DFT results

Q: What does r2SCAN meta-GGA give for SrPtAs (11-20) (P-6m2) (slab thickness = 8.5 Å)?
A: The density of states within about 0.2 eV of the Fermi level is 0.692 states/eV per atom.

Q: What does r2SCAN+D3(BJ) give for the (10-10) surface of V3Mo3Si2 (R32) (5.8 Å film)?
A: The density of states within about 0.2 eV of the Fermi level is 0.971 states/eV per atom.